Q: What does r²SCAN+rVV10 with HSE06 band edges give for SrNb<sub>2</sub>O<sub>6</sub>(010) deposited on CuGaS<sub>2</sub>(110)?
A: The valence band offset ΔE<sub>v</sub> (positive if lower in CuGaS<sub>2</sub>) is -2.87 eV and the conduction band offset ΔE<sub>c</sub> (positive if lower in CuGaS<sub>2</sub>) is -0.546 eV.

Q: What does r²SCAN+rVV10 with HSE06 band edges give for P3121 Te(10-10) on R-3m B6As(10-11)?
A: The valence band offset ΔE<sub>v</sub> (positive if lower in B<sub>6</sub>As) is 2.26 eV and the conduction band offset ΔE<sub>c</sub> (positive if lower in B<sub>6</sub>As) is -0.720 eV.

Task: estimate the r²SCAN+rVV10 with HSE06 band edges result for SrMg<sub>2</sub>As<sub>2</sub>(0001) deposited on hexagonal MoS<sub>2</sub>(0001), coincidence cell 2.
Answer: valence band offset ΔE<sub>v</sub> (positive if lower in MoS<sub>2</sub>) 1.12 eV and conduction band offset ΔE<sub>c</sub> (positive if lower in MoS<sub>2</sub>) 1.53 eV

Task: estimate the r²SCAN+rVV10 with HSE06 band edges result for Na<sub>3</sub>P(0001) deposited on AgCoO<sub>2</sub>(0001).
Answer: valence band offset ΔE<sub>v</sub> (positive if lower in AgCoO<sub>2</sub>) 0.374 eV and conduction band offset ΔE<sub>c</sub> (positive if lower in AgCoO<sub>2</sub>) -1.26 eV

Task: estimate the r²SCAN+rVV10 with HSE06 band edges result for Ca<sub>3</sub>WO<sub>6</sub>(001) deposited on Si(110).
Answer: valence band offset ΔE<sub>v</sub> (positive if lower in Si) -3.47 eV and conduction band offset ΔE<sub>c</sub> (positive if lower in Si) 0.0362 eV

Task: estimate the r²SCAN+rVV10 with HSE06 band edges result for Ta<sub>2</sub>O<sub>5</sub>(110) deposited on MgGeAs<sub>2</sub>(101).
Answer: valence band offset ΔE<sub>v</sub> (positive if lower in MgGeAs<sub>2</sub>) -3.48 eV and conduction band offset ΔE<sub>c</sub> (positive if lower in MgGeAs<sub>2</sub>) -0.308 eV

Q: What does r²SCAN+rVV10 with HSE06 band edges give for Fm-3m KF(100) on Fm-3m SrO(100), fit 2?
A: The valence band offset ΔE<sub>v</sub> (positive if lower in SrO) is -3.46 eV and the conduction band offset ΔE<sub>c</sub> (positive if lower in SrO) is 0.169 eV.

Task: estimate the r²SCAN+rVV10 with HSE06 band edges result for C2/c SrGa4O7(001) on Pn-3m Ag2O(110).
Answer: valence band offset ΔE<sub>v</sub> (positive if lower in Ag<sub>2</sub>O) -1.84 eV and conduction band offset ΔE<sub>c</sub> (positive if lower in Ag<sub>2</sub>O) 1.50 eV

Task: estimate the r²SCAN+rVV10 with HSE06 band edges result for Cu<sub>2</sub>CdSnTe<sub>4</sub>(103) deposited on monoclinic Ga<sub>2</sub>O<sub>3</sub>(100).
Answer: valence band offset ΔE<sub>v</sub> (positive if lower in Ga<sub>2</sub>O<sub>3</sub>) 3.02 eV and conduction band offset ΔE<sub>c</sub> (positive if lower in Ga<sub>2</sub>O<sub>3</sub>) -0.631 eV

Q: What does r²SCAN+rVV10 with HSE06 band edges give for La<sub>4</sub>Ti<sub>3</sub>O<sub>12</sub>(01-12) deposited on BaCO<sub>3</sub>(100)?
A: The valence band offset ΔE<sub>v</sub> (positive if lower in BaCO<sub>3</sub>) is -0.0254 eV and the conduction band offset ΔE<sub>c</sub> (positive if lower in BaCO<sub>3</sub>) is -1.79 eV.

Q: What does r²SCAN+rVV10 with HSE06 band edges give for CaO(100) deposited on ScAlN<sub>2</sub>(010) [wurtzite (10-10)]?
A: The valence band offset ΔE<sub>v</sub> (positive if lower in ScAlN<sub>2</sub>) is -1.39 eV and the conduction band offset ΔE<sub>c</sub> (positive if lower in ScAlN<sub>2</sub>) is -0.292 eV.

Task: estimate the r²SCAN+rVV10 with HSE06 band edges result for ZnSe(110) deposited on cubic GaN(110).
Answer: valence band offset ΔE<sub>v</sub> (positive if lower in GaN) 1.28 eV and conduction band offset ΔE<sub>c</sub> (positive if lower in GaN) 0.620 eV

Q: What does r²SCAN+rVV10 with HSE06 band edges give for cubic GeTe(100) deposited on SrAgP(10-10)?
A: The valence band offset ΔE<sub>v</sub> (positive if lower in SrAgP) is -0.302 eV and the conduction band offset ΔE<sub>c</sub> (positive if lower in SrAgP) is -0.963 eV.

Q: What does r²SCAN+rVV10 with HSE06 band edges give for Lu<sub>2</sub>Ti<sub>2</sub>O<sub>7</sub>(100) deposited on Ba<sub>2</sub>ZnBi<sub>2</sub>(010)?
A: The valence band offset ΔE<sub>v</sub> (positive if lower in Ba<sub>2</sub>ZnBi<sub>2</sub>) is -4.08 eV and the conduction band offset ΔE<sub>c</sub> (positive if lower in Ba<sub>2</sub>ZnBi<sub>2</sub>) is 0.164 eV.

Q: What does r²SCAN+rVV10 with HSE06 band edges give for Te<sub>2</sub>O<sub>5</sub>(001) deposited on rhombohedral Al<sub>2</sub>O<sub>3</sub>(01-12), coincidence cell 2?
A: The valence band offset ΔE<sub>v</sub> (positive if lower in Al<sub>2</sub>O<sub>3</sub>) is 0.307 eV and the conduction band offset ΔE<sub>c</sub> (positive if lower in Al<sub>2</sub>O<sub>3</sub>) is -4.55 eV.

Q: What does r²SCAN+rVV10 with HSE06 band edges give for HfSe<sub>2</sub>(0001) deposited on trigonal La<sub>2</sub>O<sub>3</sub>(0001), coincidence cell 2?
A: The valence band offset ΔE<sub>v</sub> (positive if lower in La<sub>2</sub>O<sub>3</sub>) is 0.331 eV and the conduction band offset ΔE<sub>c</sub> (positive if lower in La<sub>2</sub>O<sub>3</sub>) is -3.94 eV.